Computed values

1. c-Si, N substitutional neighboring a Pt substitutional, charge 0, spin 1/2, about C1 symmetry, nucleus: N with 3 Si at 1.88 Å and 1 Pt at 2.48 Å, part of the defect, 2.48 Å from the atom with the most spin: r²SCAN on HSE06 geometries (remark: this charge is never the stable one; in a test radical the isotropic part was over 25% off the all-electron value) ¹⁴N Fermi contact hyperfine constant 0.65 MHz, nitrogen-14 anisotropic hyperfine parameter (A∥ − a)/2 0.96 MHz
2. CH2CCHC(CH2)OH on a ScSi(010) surface terminated by both Sc and Si atoms (indexed with c < a < b): rev-vdW-DF2 (remark: this method missed its lab check on binding energies) Gibbs adsorption energy within the harmonic approximation at 200 °C and 10 Pa -1.58 eV, Gibbs adsorption energy within the harmonic approximation at 300 °C and 10 Pa -1.29 eV, Gibbs adsorption energy within the harmonic approximation at 400 °C and 10 Pa -1.00 eV
3. organosilicate glass (SiCOH) with CH3/Si = 1/3 (Si30C10O55H30 model), one NO molecule, most stable location in one simulation box, center-to-nearest-atom distance in undisturbed glass: 2.2 Å, shortest contact: O···H 2.57 Å: rev-vdW-DF2 on r²SCAN+rVV10 geometries (remark: not checked against measurements; the glass is a bond-switching model; the search can miss sites where the gas takes an electron or reacts; a lower site may be missing) incorporation energy E_inc (free-gas reference, negative means bound) -0.23 eV
4. zinc- and tantalum-codoped wurtzite AlN, with 4.17% and 2.08% of cation sites occupied, respectively, zero stress, single Al45Zn2TaN48 SQS, monodomain state: HSE06 (remark: not checked against measurements) stiffness coefficient C11 390 GPa, stiffness coefficient C12 140 GPa, stiffness coefficient C13 112 GPa, stiffness coefficient C33 360 GPa, stiffness coefficient C44 117 GPa
5. OH-covered wurtzite ZnO(0001) with 5.6 bridging OH groups per nm², reaction O-H* + MoO2Cl2 → O-MoO2Cl* + HCl (first ligand exchange), slab model with a 1.08 nm² lateral cell: HSE06-D3(BJ)//r²SCAN+rVV10 (remark: r2SCAN+rVV10 missed its lab check on barriers; a higher saddle may lie on the way; a more strongly bound state lies off this path; other bonds change too; the polar slab has an unscreened field) energy barrier measured from the adsorbed state 1.57 eV, effective energy barrier including the desorption step (largest climb from any state to any later state) 1.61 eV
6. substitutional Co on the Si site at the Si-terminated CoSi2(111)/Ti(0001) coincidence interface, area per antisite 0.86 nm², commensurate at 7:12 surface cells, twist angle of 10.9°, in-plane strains of -2.2% and -2.2% in Ti: PBEsol (remark: the same calculation in r2SCAN missed its lab check; an idealized interface, with no sites tried inside the Ti; the partner has distorted; the interface was relaxed in a higher electronic state; the conductor would break within itself first) Rice–Wang ΔW_sep per antisite atom, antisite on the CoSi2 fracture surface (negative = embrittling) -1.03 eV
7. [MoOF4(OH)]⁻ + HF = [MoOF5]⁻ + H2O (aqueous): PBE0-D3(BJ)/SMD//B3LYP-D4 with no outer waters (remark: not checked against measurements, and ωB97M-V/SMD's mean absolute error on binding constants is 8.1 log units) decadic logarithm of K_eq at 25 °C 2.2
8. carbon-bridged OSG (SiCOH) with bridging CH2:O = 1:3 (model Si32C16O48H32), one Ar atom, at rest in the deepest energy well of a single cell, centered 2.75 Å from the closest atom of the undisturbed matrix, with a closest contact of 2.84 Å between Ar and H: r²SCAN+rVV10 (remark: the glass is a bond-switching model) highest harmonic frequency of the guest (host atoms fixed) 60 1/cm, 2nd highest harmonic normal-mode frequency of the gas species with the glass network fixed 50 1/cm, 3rd highest harmonic frequency from the guest-only partial Hessian 20 1/cm